Simulation summary

Mo₂TiC₃ (P-6m2, No. 187), ε_biax = +1.5% in the (0001) plane
functional: PBE
ε⊥ (normal to the (0001) plane): -0.558 %

In3GaSe3S (P3m1), -1.5% biaxial strain in the (0001) plane
functional: PBE+D3(BJ)
ε⊥ (normal to the (0001) plane): 1.082 %

breithauptite (NiSb) (P63/mmc), +2% biaxial strain in the (0001) plane
functional: PBEsol
ε⊥ (normal to the (0001) plane): -1.741 %

Fe₂BiTiO₆ (R3, No. 146), ε_biax = +3% in the (0001) plane
functional: PBEsol
ε⊥ (normal to the (0001) plane): -3.755 %